Computed values

compound, space group, case, theory, remark, result
FeTaSe4, -, sheet, r²SCAN, -, N(E) within ~0.2 eV of EF 0.243 states/eV per atom
HfZr3O8, P-4m2, "-3% uniaxial strain along [001], other dimensions held", PET-MAD-S 1.6 (machine-learned potential), -, strain energy Es 10.28 meV per atom; uniaxial tensile stress (negative in compression) -10.25 GPa
AlGa2InSb4, "Cm, no. 8", -, WC, doubtful: it includes the strain energy of another functional's geometry, ΔHf -0.1 eV/atom
B2 MgLa, -, +0.5% equibiaxial strain in (110), PET-OMAD-S (machine-learned potential), -, "strain energy Es 0.263 meV per atom; average in-plane normal stress (+ tensile, − compressive) 0.307 GPa"